First-principles data

Cr3N in P6322, #182 | LDA | E_f -0.45 eV/atom
ScCuTe2 in R3m, #160 | PBEsol | E_f -0.76 eV/atom
AgHg2TlSe2S2 in Cm | r2SCAN | E_f -0.22 eV/atom
ordered Sc2Hf0.5Ti0.5Ir3 in C2/m, #12 | rev-vdW-DF2 (remark: doubtful: it includes the strain energy of another functional's geometry) | E_f -0.99 eV/atom
In5P2N2Sb in Cm, #8 | HSE06 (remark: doubtful: it includes the strain energy of another functional's geometry) | E_f 0.04 eV/atom
Sr3AlIn2 in P4/mmm, #123 | r2SCAN | E_f -0.40 eV/atom
Pt4Ag6LiAu in I4/mmm, #139 | PBEsol | E_f -0.06 eV/atom
NbVPd8 in Cmmm, #65 | r2SCAN | E_f -0.20 eV/atom
zinc metagermanate in Amm2, #38 | vdW-DF-cx | E_f -1.62 eV/atom
LiCuGa2Se4 in I-42m | AM05 (remark: doubtful: it includes the strain energy of another functional's geometry) | E_f -0.65 eV/atom
Mg2ScAg in F-43m, #216 | vdW-DF3-opt1 | E_f -0.17 eV/atom
BeAg2PbTe4 in I-42m | LDA (remark: doubtful: it includes the strain energy of another functional's geometry) | E_f -0.05 eV/atom